## Zn₈Au₃Sr₃ (Immm)
DFT (r2SCAN) results
interband ε2 (0.5 eV): 116
interband ε2 (0.75 eV): 48
interband ε2 (1 eV): 30
interband ε2 (1.25 eV): 25
interband ε2 (1.5 eV): 22
interband ε2 (2 eV): 14

## YSc3Hf2N6 (C2/m)
DFT (r2SCAN) results
interband ε2 (3 eV): 1.9
interband ε2 (5 eV): 5.2